Simulation summary

| Crystal | Space group | Functional | Calculated density [g/cm^3] | Signed distance to the hull of all other phases (positive above) [meV/atom] | E_coh per atom [eV/atom] | Total density of states (TDOS) at EF [per eV per atom] |
|---|---|---|---|---|---|---|
| V2OSe2 | I4/mmm, No. 139 | r²SCAN | 4.77 | 62 | 4.94 | 0.40 |